DFT results

La2EuO2 (I4/mmm) was studied in r²SCAN, harmonic, where its min ω_opt(Γ) (r2SCAN, < 0 if imaginary) equals 41 1/cm, its r2SCAN maximum zone-center phonon frequency without the nonanalytic correction equals 403 1/cm, its DFT (r2SCAN) frequency of the lowest-lying period-doubling lattice mode (imaginary taken as negative) equals 24 1/cm and its highest frequency in the r²SCAN phonon dispersion equals 490 1/cm.
Within r²SCAN+rVV10, harmonic, TaNi5Te2 (I4/mmm) is found to have a min ω_opt(Γ) (r2SCAN, < 0 if imaginary) of 78 1/cm, a r2SCAN maximum zone-center phonon frequency without the nonanalytic correction of 275 1/cm, a DFT (r2SCAN) frequency of the lowest-lying period-doubling lattice mode (imaginary taken as negative) of 26 1/cm, a largest imaginary phonon frequency (r2SCAN, given as negative, 0 if none) of 0 1/cm, a highest frequency in the r²SCAN phonon dispersion of 292 1/cm and an average phonon frequency (r2SCAN) of 176 1/cm.